{"formula": "TiWNb3Ru5", "sg": "Pm", "xc": "DFT-PBE", "density [g cm⁻³]": 10.84, "avg. NN distance r_NN [Å]": 2.632, "a [Å]": 6.906, "lattice constant b [Å]": 3.043, "lattice parameter c [Å]": 7.442, "lattice angle β of the conventional cell [deg]": 96.01}
{"formula": "cubic perovskite LaScO3", "sg": "Pm-3m", "measured": "LaScO3 (perovskite, Pnma): density 5.786 g/cm³ (from unit-cell volume)", "xc": "DFT-PBEsol", "density [g cm⁻³]": 5.904, "avg. NN distance r_NN [Å]": 2.179, "a [Å]": 4.025, "avg. NN distance at the Sc site (6 neighbors) [Å]": 2.013}